Calculated properties

Compound  System  Theory  Remark  Result
hydroxyl-terminated wurtzite ZnO(0001) with bridging OH at a surface density of 5.6 nm⁻²  O atom (in C5H13InNO; bonded to H and In, and to Zn of the surface; accepting an H bond from O) of the adsorbed product of the step O-InMe(dmp)* + H2O → O-In(OH)(dmp)* + CH4 (earlier: InMe2(dmp) binds at O-H and loses Me as CH4; dmp = 3-dimethylaminopropyl), adsorption density 0.92 nm⁻²  HSE06 ΔSCF on r2SCAN+rVV10 geometries  not checked against measurements; the slab has an unscreened polarization field; the product may have lower forms  O 1s core-level shift with respect to O bound to 2 H atoms in gaseous H2O -5.93 eV
anatase (titanium dioxide)  point defect Cr_Ti, N↑ − N↓ equivalent to 1 μB at q = +1 and 2 μB at q = 0  HISS  such values missed their lab check  vertical luminescence energy for conduction-band electron capture, initial defect charge +1 1.70 eV; vertical photoionization energy for electron emission from charge state 0 4.37 eV
polar orthorhombic (Pca21) Hf0.5Zr0.5O2 with Y on 12.5% of the cation sites and W on 6.25% of the cation sites  stress-free, one quasi-random Hf13Zr13Y4W2O64 cell, lowest unconstrained path found for polarization reversal in 32 formula units  DFT-PBEsol  not checked against measurements  barrier height for polarization switching 19.3 meV per formula unit
reaction NiCp2* + H* → Ni(Cp)* + CpH* on Ni/Si-terminated NiSi(111) precovered with 2.6 H per nm²  supercell area of 1.54 nm²  harmonic transition-state theory on r2SCAN+rVV10//rev-vdW-DF2  the same calculation in rev-vdW-DF2 missed its lab check on clean surfaces' barriers; the layer rearranges into a higher form than its reference, and a lower one may exist; the path may rise further; the barrier may be too low, as DFT didn't follow the whole path; only an estimate, as no saddle converged; may be too fast, as any rise to the separated fragments isn't counted  log10(kf/s⁻¹) at 200 °C, per site at unit coverages 2.3; log10(kf/s⁻¹) at 300 °C, per site at unit coverages 4.2; log10(kf/s⁻¹) at 400 °C, per site at unit coverages 5.5